DFT results

## Rb2Y2Al2OS6 (P-31m)
HSE results
calculated smallest direct gap: 3.51 eV

## Fr4SF2 (Cmmm)
DD-r2SCANH with spin-orbit coupling results
Eg^dir − Eg (DD-r2SCANH): 0.22 eV

## ThPtBi (F-43m)
r2SCAN+rVV10 results
B0: 107 GPa

## DySc2Ta3N6 (P63/mcm)
r²SCAN results
remark: 4f moments left out
magnetic moment per atom: 0.00 μB/atom

## Cu3VTeS3 (R3m), temperature: 300, grain: 50
Boltzmann equation in r2SCAN+rVV10 results
r2SCAN BTE lattice thermal conductivity at room temperature, averaged over x, y and z: 9.25 W/mK
lattice thermal conductivity along the least conductive direction at room temperature (BTE, r2SCAN): 9.15 W/mK
anisotropy factor κ_lat(max)/κ_lat(min) at room temperature from the BTE with the r2SCAN meta-GGA: 1.03
mean relative phonon linewidth at room temperature (BTE, r2SCAN): 1.30 %
fractional contribution of intermode tunnelling to κph at room temperature from the phonon Boltzmann equation in r2SCAN: 0.57 %
orientationally averaged lattice contribution to the thermal conductivity for a crystallite size of 50 nm at room temperature (vdW-corrected r2SCAN): 2.9 W/mK

## K5Cu7O6 (Immm)
HSE results
heat of formation: -0.89 eV/atom

## Cs4ZnBeSn2Te8 (Cc)
r2SCAN+rVV10 results
atomic volume: 39.8 Å3/atom

## HgGe3Si4As2 (C2)
QSGW with the vertex results
fundamental gap from vertex-corrected quasiparticle self-consistent GW: 1.10 eV
lowest direct QP bandgap (QSGW incl. vertex correction): 1.36 eV

## AlSiS (R-3m)
r2SCAN+D4 results
atomic volume: 21.4 Å3/atom

## HfV3O8 (Pc)
r2SCAN+U results
slope of wavenumber versus pressure for the highest mode at the Brillouin zone centre: 2.07 cm⁻¹ per GPa
mode Grüneisen parameter of the highest-frequency zone-center phonon: 0.47
dω/dP of the highest Raman-active mode: 2.07 cm⁻¹ per GPa
bulk modulus from hydrostatic compression: 190 GPa
highest zone-centre vibrational wavenumber excluding the longitudinal-optical (LO) shift: 832 1/cm

## Al2Ti2SnGeSiO13 (P3), temperature: 300
r²SCAN results
largest eigenvalue of κ_lat (r2SCAN, phonon BTE, T = 300 K): 13.62 W/mK
isotope-pure κph at room temperature, averaged over directions (BTE, r2SCAN): 11.78 W/mK
four-phonon scattering fraction for heat-carrying modes at room temperature from the Boltzmann transport equation with r2SCAN: 7.0 %
cutoff MFP giving half of the total lattice thermal conductivity at room temperature by the BTE with the r2SCAN meta-GGA: 119.2 nm
lattice thermal conductivity along the a axis at room temperature from the Boltzmann transport equation with r2SCAN: 13.62 W/mK
b-axis κl at room temperature obtained by solving the BTE with the r²SCAN functional: 13.62 W/mK

## trirutile Ta2VO6
HSE06, on the structure from r2SCAN+U results
high-frequency dielectric constant (HSE06): 5.55